DFT results

Calculations on an atomically thin sheet of Bi$_4$Sb$_2$Se$_6$Te$_3$ with DFT (PBE) (remark: doubtful: the cell and its end members may not have kept one structure) yield an energy of mixing from Bi2Se2Te and Sb2Se2Te as such sheets of -1.805 meV/atom.

With hybrid DFT (HSE06), we obtain for an atomically thin sheet of BiSb$_5$Se$_6$Te$_3$ (remark: doubtful: it includes the strain energy of another functional's geometry) an energy of mixing from Bi2Se2Te and Sb2Se2Te as such sheets of -1.465 meV/atom.

With SCAN, we obtain for an atomically thin sheet of BiSbSe$_2$Te (remark: doubtful: it includes the strain energy of another functional's geometry) an energy of mixing from Bi2Se2Te and Sb2Se2Te as such sheets of -0.746 meV/atom.